DFT results

| Crystal | Space group | System | Theory | Remark | Result |
|---|---|---|---|---|---|
| PbSi5C6 | P3m1 | N at the C position (N(C)) (site 6 of 6), doped with 4.17% nitrogen | DFT (PBEsol) | - | lattice constant a 3.149 Å; lattice constant c 16.02 Å; mean distance from the doped site to its 3 nearest neighbours 1.813 Å; change in volume per atom 0.087 % |
| InBiGaAlSb4 (100) surface | I-4 | 15.9 Å thick film | DFT (PBEsol) | doubtful: the cell's symmetry or starting geometry may have kept it from a lower structure | surface energy 0.33 J/m² |